HF* + O* -> OH* + F* step on the Rh(100) slab
functional: rev-vdW-DF2
remark: the saddle is mainly another motion than the bond's breaking
length of the breaking F-H bond in the transition state: 0.97 Å
r(H···O) of the newly forming bond in the transition structure: 1.59 Å
abs(ν_imag) at the TS, rigid slab: 102 cm^-1
net QTAIM charge on the adsorbate in the transition state: -0.88 e
ZPE correction to Ea,fwd: 0.06 eV